Computed values

Al2Pd6Ti [C2/m, no. 12] by r2SCAN → formation energy per atom -0.70 eV per atom
PRh5Zr [P4/mmm, no. 123] by r2SCAN → formation energy per atom -0.77 eV per atom
C28H29NO5 [P1, no. 1] by r2SCAN+rVV10 → formation energy per atom -0.15 eV per atom
ordered RhGa0.2Al0.8 [P4/mmm, no. 123] by r2SCAN → formation energy per atom -1.08 eV per atom
N2S2Sn [C2/m, no. 12] by r2SCAN+rVV10 → formation energy per atom -0.32 eV per atom
CoMg14O16Zn [P4/mmm, no. 123] by r2SCAN+U → formation energy per atom -2.85 eV per atom
Ag9Au2Sb [P4/mmm, no. 123] by r2SCAN → formation energy per atom -0.02 eV per atom
CuF3Li [Cc, no. 9] by r2SCAN+U → formation energy per atom -2.39 eV per atom
Rb2K2Au2O [Immm] by r2SCAN → formation energy per atom -0.62 eV per atom
AlCuF6Tl [C2, no. 5] by r2SCAN → formation energy per atom -2.74 eV per atom
strontium cobaltite (SrCoO3) [Pna21, no. 33] by r2SCAN+U → formation energy per atom -1.95 eV per atom
AgBr6MnNa2 [P1, no. 1] by r2SCAN+U+rVV10 → formation energy per atom -1.15 eV per atom
CuLa2Se4Tl [Cmcm, no. 63] by r2SCAN+rVV10 → formation energy per atom -1.58 eV per atom
GaLaMg [Pnma, no. 62] by r2SCAN → formation energy per atom -0.51 eV per atom
C12H20N2O6 [P-1, no. 2] by r2SCAN+rVV10 → formation energy per atom -0.46 eV per atom
PtZnGa [P42/mmc] by r2SCAN → formation energy per atom -0.54 eV per atom
Ag2Cu5Pd2 [C2/m, no. 12] by r2SCAN → formation energy per atom -0.02 eV per atom
C11H8N3NiS4 [P-1] by r2SCAN+rVV10 → formation energy per atom 0.07 eV per atom
CaGePd [P-62m, no. 189] by r2SCAN → formation energy per atom -0.71 eV per atom
Y2Ti2Fe15 [R-3m] by r2SCAN → formation energy per atom -0.05 eV per atom
Ag4Ba2InZn3 [P-4m2, no. 115] by r2SCAN → formation energy per atom -0.23 eV per atom
Ba3Ga3Zn2 [C2/m, no. 12] by r2SCAN → formation energy per atom -0.35 eV per atom
AlHfIr [P-62m, no. 189] by r2SCAN → formation energy per atom -1.00 eV per atom
Ac2N6P2Zr [R-3m, no. 166] by r2SCAN → formation energy per atom -1.43 eV per atom